Computed values

With HSE, we obtain for a vacant O site near the interface of SiO2 on 4H-SiC (0001) and (000-1) (5.0 Å inside the amorphous SiO2 layer from interface 1, which it forms with the Si face ((0001)) of 4H-SiC, at a site with 2 bonds to Si) (remark: one site in one model) an integrated spin density in charge state 0 of 0.00 Bohr magnetons and a d(Si–Si), shortest across the vacancy in the 0 charge state of 2.59 Å.

Calculations on the asymmetric 61.9° grain boundary (1 -5 5)/(-7 -1 1) (Σ17) in A15 Mo3Al with RPBE (remark: not checked against measurements; may depend on the cell's size) yield an excess energy of the grain boundary per unit area of 1.86 J/m2.

With HSE, we obtain for the Pb_In defect in indium monoarsenide (remark: this method missed its lab check) a maximum stable charge state, q_max of 1 e and a minimum stable charge q_min of 0.00 e.

Calculations on the acid–base equilibrium C3H6NO2S⁻ ⇌ H⁺ + C3H5NO2S²⁻ in aqueous medium (ligand, in any protonation state: L-cysteinate) with DLPNO-CCSD(T)/CBS//B3LYP-D4 plus ωB97M-V/SMD solvation with no outer waters and a literature proton hydration energy (remark: the same calculation in ωB97M-V/SMD missed its lab check; the method's mean absolute error on like measurements is 3.2 log units) yield a pKa value at 25 °C of 19.8.

Calculations on an isolated neutral Be–B atom pair (energies in the center-of-mass system, collision at zero impact parameter, lowest state found) with scalar-relativistic r²SCAN (remark: not checked against measurements) yield a r_min(E = 1000 eV) of 0.1445 Å and a r_min(E = 3000 eV) of 0.0666 Å.

With r²SCAN+rVV10, we obtain for an orthorhombic (Pca2_1) Hf0.5Zr0.5O2(111) ferroelectric capacitor with Ru(0001) electrodes at zero bias (6 cation planes thick, ordered alloy, at +2% biaxial strain, hcp Ru strained to fit the film, abrupt single-domain model, polarization counted from cubic fluorite, at the interface that the polarization points toward) (remark: not checked against measurements) a 2D density of O(film)···Ru(electrode) close contacts of 6.4 per nm², a d_min(O_film–Ru_electrode) of 2.03 Å, an average O(film)–Ru(electrode) contact distance of 2.07 Å, a 2D density of Zr(film)···Ru(electrode) close contacts of 17.0 per nm², a d_min(Zr_film–Ru_electrode) of 2.93 Å and an average Zr(film)–Ru(electrode) contact distance of 3.39 Å.

Calculations on OSiO_ad → SiO_ad + O_ad on RhSi(011) (MnP-type, Si-terminated, axes b < a < c) with optB88-vdW//rev-vdW-DF2 (remark: not checked against measurements) yield a reaction energy with each species adsorbed separately of 1.16 eV.

With r²SCAN-D4/SMD//B3LYP-D4, we obtain for the aqueous cleavage of the Si-O bond of Si(OSi(OH)3)(OH)2-OSi(OH)3 (a cluster model of SiO2) by H3PO4 (with 3 extra explicit water molecules and 1 M etchant, via an associative route other than the lowest route identified) (remark: this method missed its lab check) a largest free energy barrier at 25 °C measured from the reactants or any preceding minimum of 57.7 kJ/mol.

Calculations on a Si atom (in C8H20N2Si; bonded to 2 N, and to 2 Ru of the surface) of reacted SiH2(NEt2)2 (split into C8H20N2Si (on Ru) and 2 × H (on Ru)) on clean Ru(0001) (adsorbed at a surface density of 0.63 × 10¹⁴ per cm²) with r²SCAN+rVV10 (remark: other products may be lower) yield a shortest Si–N bond length of 1.73 Å, a largest bonded Si–N distance of 1.82 Å, a smallest r(Si–Ru) to a substrate atom of 2.36 Å, a maximum bond length r_max(Si–Ru_surf) of 2.37 Å and a Δz above the uppermost heavy atom of the adsorbate-free surface of 1.9 Å.

With r²SCAN with semicore states, we obtain for an O atom (bonded to 2 In and 2 Ga at 1.87 to 2.42 Å) in amorphous phase of In-Ga-Zn-O with 3:1:2 cation stoichiometry (quenched structure 7, no defects) (remark: such values missed their lab check; a learned potential made the glass; the sign means little, as η is near 1) a ¹⁷O quadrupolar coupling constant C_Q of 2.30 MHz.

Calculations on the Os_Hf defect in monoclinic hafnium(IV) oxide [#14] (spin-polarized, total moment 3 μB at charge state +1 and 2 μB at charge state 0) with r²SCAN (remark: the host also self-traps holes; such values missed their lab check) yield a PL FWHM (0 K, hole capture, initial charge 0) of 0.48 eV.

With HSE06 ΔSCF on r²SCAN+rVV10 geometries, we obtain for an F atom (bonded to Si of the surface; accepting an H bond from F) of reacted XeF2 (split into Xe (with no bond to the surface), HF (with H from the slab, with no bond to the surface) and F (on Si)) on 4H-SiC(0001), with one H on each top Si atom (coverage 1.02 per nm²) (remark: not checked against measurements; other products may be lower) a F 1s binding energy minus that of F bonded to Xe in gaseous XeF2 of 0.01 eV.

Calculations on an O vacancy near the interface of amorphous HfO2 on amorphous SiO2 (2.7 Å into the amorphous HfO2 from interface 1, total charge +1, reaction: H in the O vacancy → the vacancy + H on a nearby anion) with HSE06 + transition-state theory with a kT/h prefactor (remark: one path at one site in one model; not checked against measurements) yield a log10 of the ZPE-corrected forward rate constant in s⁻¹ at 125 °C of -27.1, a log10 of the ZPE-corrected forward rate constant in s⁻¹ at 400 °C of -10.5, a zero-point-corrected log10 of the reverse reaction rate in s⁻¹ at 125 °C of 9.9 and a zero-point-corrected log10 of the reverse reaction rate in s⁻¹ at 400 °C of 11.4.

Calculations on an isolated neutral Ar–Os atom pair (energies in the center-of-mass system, collision at zero impact parameter, lowest state found) with scalar-relativistic r²SCAN (remark: not checked against measurements; lacks spin-orbit coupling, which matters here) yield a r_min(E = 1 eV) of 2.219 Å, a r_min(E = 3 eV) of 1.933 Å, a r_min(E = 10 eV) of 1.619 Å, a r_min(E = 30 eV) of 1.353 Å and a r_min(E = 100 eV) of 1.073 Å.

With ωB97X-D3(BJ), we obtain for gaseous Hf(NH2)3(NMe2) (name: triamido(dimethylamido)hafnium) a stockholder (Hirshfeld) charge on Hf of 0.75 e, a sum of Hirshfeld atomic charges within each amido ligand of -0.19 e and a dimethylamido ligand charge (Hirshfeld) of -0.15 e.

With r²SCAN, we obtain for (Zn, Ti) co-doped layered hexagonal AlN with 25% Zn and 25% Ti on the cation sites, layers held flat (zero external stress, random alloy modelled by one Al24Zn12Ti12N48 SQS) (remark: not checked against measurements) an energy relative to the wurtzite phase of 125.3 meV per formula unit.

Calculations on the aqueous reaction HCl + Sn(OH)2(CH3)(OSn(OH)3) → Sn(OH)3(CH3) + SnCl(OH)3 (undissociated molecules at 1 mol/L in pure water, no explicit solvent) with PBE0-D3(BJ)/SMD//B3LYP-D4 (remark: checked against only a few measurements) yield a Gibbs free energy of reaction at 25 °C of -64.1 kJ/mol.

With transition-state theory on rev-vdW-DF2//r²SCAN+rVV10 (no better than guessing on published processes), we obtain for the initial uptake of (cyclopentadienyl)trimethoxohafnium after the inhibitor aniline (100 Pa; a layer with a one-molecule gap in each cell wherever it stays) on clean W(110) surface versus an a-SiO2 surface with 4.1 OH groups per nm² (gas-phase precursor at a pressure of 10 Pa) (remark: this method missed its lab check on sticking probabilities; first steps on ideal surfaces, not a film's selectivity; one patch of a glass that a learned potential made; the slab has a lower form; this approach missed its lab check on selectivity; uptake on W(110) may be too high) a log10(R_W(110)/R_SiO2) for uptake at 150 °C of 0.0, a log10(R_W(110)/R_SiO2) for uptake at 250 °C of 0.3 and a log10(R_W(110)/R_SiO2) for uptake at 350 °C of 1.6.

With HISS + transition-state theory with r²SCAN prefactors, we obtain for hydrogen interstitial defect in amorphous In-Ga-Zn oxide of metal composition In:Ga:Zn = 1:3:2 (mean across samples) (remark: a learned potential made the glass; the activation energy is too high, to judge by measurements) an Ea from an Arrhenius fit of the defect diffusivity over 100–400 °C, charge state +1 of 1.37 eV.

Calculations on the reaction BH2N(CH3)2* → N(CH3)2* + BH2* on W(110) with harmonic transition-state theory on rev-vdW-DF2 (remark: this method missed its lab check on barriers; the barrier may be too low, as DFT didn't follow the whole path) yield a log10(k1/s⁻¹), forward step, T = 200 °C of 2.6, a log10(k1/s⁻¹), forward step, T = 300 °C of 4.6, a log10(k1/s⁻¹), forward step, T = 400 °C of 6.1, a log10 of the reverse rate coefficient in s⁻¹ per surface site at 300 °C, for unit coverages of the reacting species of 5.7 and a log10 of the reactive sticking coefficient at 300 °C of 0.0.

Calculations on gaseous SiMe3(dmp) (name: (3-dimethylaminopropyl)trimethylsilane) with binary-encounter-Bethe (BEB) theory on Hartree-Fock orbitals with an ωB97M-V threshold (remark: not checked against measurements) yield a maximum total electron-impact ionization cross section of 27.4 Å² and an electron energy at the ionization cross section maximum of 74 eV.

With HSE06 on r²SCAN geometries, we obtain for an In atom (bonded to 5 O; 3.67 Å from the defect) at interstitial H (charge -1; as H on metal; nearest metals Zn at 1.7 Å, In at 1.8 Å, Zn at 2.9 Å, Ga at 3.2 Å and In at 3.4 Å) in amorphous InGaZnO4 (cooled at 270 K/ps) (remark: such values missed their lab check, which had only other elements; a learned potential made the glass; usually not the lowest form at this charge; includes a lasting rearrangement of the glass) a ¹¹⁵In NQCC (C_Q) of 293 MHz.

With r²SCAN+rVV10, we obtain for the (110) surface of rutile (P42/mnm) TiO2 (with water at a chemical potential of -1.0 eV from a free molecule's energy at 0 K, lowest termination found) (remark: this method missed its lab check) a surface energy of 0.71 J/m².

With ωB97M-V//ωB97X-D3(BJ), we obtain for gaseous GeH2Et2 (name: diethylgermane) an E(cation//cation) − E(cation//neutral) of -0.87 eV.